Computed values

monoclinic Mg2 Mn1 O8 Pt2 Ti1 (space group C2/m) was studied in PET-OMat-S (machine-learned potential) (remark: doubtful: the cell and its end members may not have kept one structure), where its formation energy referenced to the Imma phases of MgPtTiO4 and MgPtMnO4 equals -9.219 meV/atom.